Crystal; Space group; System; Method; Remark; Result
HfNbCN; P3m1; Mo_Hf (next to 6 N), 25% Mo; r2SCAN; -; DOS within ~0.4 eV of E_F 0.385 states/eV per atom
Ru6Cu2IrCo6; Cm; -; PET-OMat-S (machine-learned potential); not the ground state; formation energy 0.2 eV/atom
URuB4; Cmmm; (010) slab, 4.7 Å film; HISS; -; calculated band gap E_g 0.0 eV
Nb2Ni2GeSi; Pmc2_1; (110) slab, 9.8 Å film; LDA; -; E_vac − E_F 4.0 eV
Ni5Cu; P4/mmm; (101) surface, 9.6 Å film; HSE06; -; calculated band gap E_g 0.0 eV
ZrPt2Se6; P-3m1; -; r2SCAN+D3(BJ); -; DOS within ~0.4 eV of E_F 0.127 states/eV per atom
La2Ni3Si2; -; film, in (001) orientation,, about 12 Å thick (on the ordered crystal's own axes), with Cu for the outermost Ni; HSE06; -; E_vac − E_F 3.5 eV
ZrTi2Fe3; P4/mmm; (110) surface, 4.2 Å film; r2SCAN; doubtful; E_vac − E_F 3.8 eV